Computed values

crystal  system  method  remark  result
5-layer stack of BN in Ab Bc Cb Bc Ca stacking  stacking order: bottom → top, anions: uppercase  HSE06 on r2SCAN+rVV10 geometries  not checked against measurements  mean electrostatic potential at the atomic positions in layer 2 referenced to that in layer 1 (bottom layer counted first) 132.4 mV; mean electrostatic potential at the atomic positions in layer 3 referenced to that in layer 2 (bottom layer counted first) 4.1 mV; mean electrostatic potential at the atomic positions in layer 4 referenced to that in layer 3 (bottom layer counted first) 0.3 mV; mean electrostatic potential at the atomic positions in layer 5 referenced to that in layer 4 (bottom layer counted first) 89.4 mV
5-layer stack of InSe in AbbA BccB CaaC AbbA BccB stacking  stacking order: bottom → top, anions: uppercase  DFT (LDA)  not checked against measurements  mean electrostatic potential at the atomic positions in layer 2 referenced to that in layer 1 (bottom layer counted first) 8.4 mV; mean electrostatic potential at the atomic positions in layer 3 referenced to that in layer 2 (bottom layer counted first) -6.8 mV; mean electrostatic potential at the atomic positions in layer 4 referenced to that in layer 3 (bottom layer counted first) -12.2 mV; mean electrostatic potential at the atomic positions in layer 5 referenced to that in layer 4 (bottom layer counted first) -33.1 mV
a 3-layer stack of MoSi2N4 in AbBcBbA BcCaCcB CaAbAaC stacking  sites lettered from the bottom, anions in capitals  HSE06 on r2SCAN+rVV10 geometries  not checked against measurements  mean electrostatic potential at the atomic positions in layer 2 referenced to that in layer 1 (bottom layer counted first) 128.5 mV; mean electrostatic potential at the atomic positions in layer 3 referenced to that in layer 2 (bottom layer counted first) 121.1 mV
5-layer WSe$_2$ slab with the stacking sequence AbA-BcB-CaC-AbA-BcB  stacking order: bottom → top, anions: uppercase  r2SCAN+rVV10  not checked against measurements  mean electrostatic potential at the atomic positions in layer 2 referenced to that in layer 1 (bottom layer counted first) -40.1 mV; areal density of electrons transferred upward from layer 1 to layer 2 1.34 ×10¹² cm⁻²; mean electrostatic potential at the atomic positions in layer 3 referenced to that in layer 2 (bottom layer counted first) -48.6 mV; areal density of electrons transferred upward from layer 2 to layer 3 1.44 ×10¹² cm⁻²; mean electrostatic potential at the atomic positions in layer 4 referenced to that in layer 3 (bottom layer counted first) -49.1 mV; areal density of electrons transferred upward from layer 3 to layer 4 1.45 ×10¹² cm⁻²
3L WS$_2$ (AbA/BcB/CbC)  stacking order: bottom → top, anions: uppercase  HSE06 on r2SCAN+rVV10 geometries  not checked against measurements  mean electrostatic potential at the atomic positions in layer 2 referenced to that in layer 1 (bottom layer counted first) -42.7 mV; mean electrostatic potential at the atomic positions in layer 3 referenced to that in layer 2 (bottom layer counted first) -6.2 mV
a 5-layer stack of MoS2 in AbA BcB CbC AcA CaC stacking  sites lettered from the bottom, anions in capitals  rev-vdW-DF2 with spin-orbit coupling  not checked against measurements  mean electrostatic potential at the atomic positions in layer 2 referenced to that in layer 1 (bottom layer counted first) -53.0 mV; mean electrostatic potential at the atomic positions in layer 3 referenced to that in layer 2 (bottom layer counted first) 0.1 mV; mean electrostatic potential at the atomic positions in layer 4 referenced to that in layer 3 (bottom layer counted first) 61.7 mV; mean electrostatic potential at the atomic positions in layer 5 referenced to that in layer 4 (bottom layer counted first) -8.9 mV
MoSe$_2$ (4 layers, stacked AbA BcB AbA BaB)  stacking order: bottom → top, anions: uppercase  optB86b-vdW  not checked against measurements  mean electrostatic potential at the atomic positions in layer 2 referenced to that in layer 1 (bottom layer counted first) -39.5 mV; mean electrostatic potential at the atomic positions in layer 3 referenced to that in layer 2 (bottom layer counted first) 48.1 mV; mean electrostatic potential at the atomic positions in layer 4 referenced to that in layer 3 (bottom layer counted first) -8.2 mV
stack of α-In2Se3-type Ga2Se3 (fourfold side down), α-In2Se3-type Ga2Se3 (fourfold side down) and α-In2Se3-type Ga2Se3 (fourfold side up) (bottom to top) in AbBcA BaAcB AcBbA stacking  stacking order: bottom → top, anions: uppercase  rev-vdW-DF2  not checked against measurements; rough, as the gap is nearly or fully closed  mean electrostatic potential at the atomic positions in layer 2 referenced to that in layer 1 (bottom layer counted first) -849.9 mV; mean electrostatic potential at the atomic positions in layer 3 referenced to that in layer 2 (bottom layer counted first) 30.7 mV
3-layer stack of H-MoTe2 in AbA BcB CaC stacking  stacking order: bottom → top, anions: uppercase  DFT (LDA)  not checked against measurements  mean electrostatic potential at the atomic positions in layer 2 referenced to that in layer 1 (bottom layer counted first) -54.5 mV; mean electrostatic potential at the atomic positions in layer 3 referenced to that in layer 2 (bottom layer counted first) -79.8 mV
5-layer stack of GaSe in AbbA BccB CaaC AbbA BccB stacking  stacking order: bottom → top, anions: uppercase  r2SCAN+rVV10  not checked against measurements  mean electrostatic potential at the atomic positions in layer 2 referenced to that in layer 1 (bottom layer counted first) -10.2 mV; areal density of electrons transferred upward from layer 1 to layer 2 0.62 ×10¹² cm⁻²; mean electrostatic potential at the atomic positions in layer 3 referenced to that in layer 2 (bottom layer counted first) -17.2 mV; areal density of electrons transferred upward from layer 2 to layer 3 0.71 ×10¹² cm⁻²; mean electrostatic potential at the atomic positions in layer 4 referenced to that in layer 3 (bottom layer counted first) -18.4 mV; areal density of electrons transferred upward from layer 3 to layer 4 0.68 ×10¹² cm⁻²
3-layer stack of GaS in AbbA CaaC AbbA stacking  stacking order: bottom → top, anions: uppercase  HSE06 on r2SCAN+rVV10 geometries  not checked against measurements  mean electrostatic potential at the atomic positions in layer 2 referenced to that in layer 1 (bottom layer counted first) 13.6 mV; mean electrostatic potential at the atomic positions in layer 3 referenced to that in layer 2 (bottom layer counted first) -13.6 mV
stack of α-In2Se3-type In2S3 (fourfold side up), α-In2Se3-type In2S3 (fourfold side down) and α-In2Se3-type In2S3 (fourfold side up) (bottom to top) in AcBbA BcCaB CbAaC stacking  stacking order: bottom → top, anions: uppercase  optB86b-vdW  not checked against measurements  mean electrostatic potential at the atomic positions in layer 2 referenced to that in layer 1 (bottom layer counted first) 25.0 mV; mean electrostatic potential at the atomic positions in layer 3 referenced to that in layer 2 (bottom layer counted first) 3.2 mV